1. HfSiTe4 [Cmc21]: HSE06+D3 enthalpy of formation -0.55 eV per atom
2. Ca2LaPd [Pnma]: r²SCAN enthalpy of formation -0.40 eV per atom